When Ac2ZrO4I2 in I4/mmm is calculated with HSE06, the calculated smallest direct gap is 3.96 eV.

We ran r2SCAN on NaNO2 in C2/c and found that its modulus of elasticity in shear is 12.4 GPa and its modulus of elasticity is 33 GPa.

When ZrOsP in P-62m is calculated with r2SCAN, the magnetization M is 0.00 μB per atom.

When C3S2Cl4 in Cmme is calculated with r2SCAN+D4, the volume is 21.5 A^3/atom.